Simulation summary

Crystal; Symmetry; Case; Theory; Calculated smallest direct gap [eV]; experimental value
3R-WS2; R3m; two-dimensional structure, 3L; DFT-LDA; 1.733; bulk WS2 (3R, R3m): smallest direct gap = 2.06 eV (77 K, A exciton transition energy, exciton binding not added)